Calculated properties

When a free-standing ZrO2 slab (parent phase: monoclinic P21/c, orientation: (-111), cation layers: 5) (with 2 × (O replaced by 2 F) on each face per 44 Å² cell) is calculated with r2SCAN+rVV10 (remark: not checked against measurements; the k-mesh can miss a band edge), the ionisation energy (face with the higher vacuum level) is 9.08 eV, the ionisation energy (face with the lower vacuum level) is 8.29 eV, the electron affinity (face with the higher vacuum level) is 4.83 eV, the electron affinity (face with the lower vacuum level) is 4.04 eV and the computed band gap (counting any surface states) is 4.25 eV.
We ran r2SCAN+rVV10 on a free-standing (0001) film of 8 cation layers cut from α (corundum, R-3c) Al2O3 (indexed on a 4.8 × 4.8 × 13.0 Å cell, with 1 × (3 O replaced by 2 N) on each face per 20 Å² cell) (remark: the same calculation in HSE06 missed its lab check; it may have no barrier to the lower form; only metastable; the k-mesh can miss a band edge) and found that its ionisation energy (from the bulk band edge, face with the higher vacuum level) is 8.80 eV and its ionisation energy (from the bulk band edge, face with the lower vacuum level) is 7.59 eV.
We ran one-shot HSE06 on r2SCAN+rVV10 orbitals and geometries on a Pca2_1 Hf0.5Zr0.5O2 (101) slab in vacuum (8 cation layers) (polar axis c, Hf and Zr in alternate planes, in-plane lattice relaxed, with areas as cut, bare, faces named by its polarization as cut) (remark: not checked against measurements; the film left that phase as it relaxed, and what it became depends on the search; the k-mesh can miss a band edge) and found that its ionisation energy (polarization's positive face) is 7.86 eV, its ionisation energy (polarization's negative face) is 7.67 eV, its electron affinity (polarization's positive face) is 2.48 eV, its electron affinity (polarization's negative face) is 2.28 eV and its computed band gap (counting any surface states) is 5.39 eV.
When a free-standing (001) film of 8 cation layers cut from polar orthorhombic (Pca21) HfO2 (polar axis c, with 2 H2O taken up on each face per 26 Å² cell, faces named by its polarization as cut) is calculated with HSE06 on r2SCAN+rVV10 geometries (remark: not checked against measurements; the film left that phase as it relaxed, and what it became depends on the search; sensitive to the arrangement of H; the k-mesh can miss a band edge), the ionisation energy (polarization's positive face) is 5.58 eV and the ionisation energy (polarization's negative face) is 6.03 eV.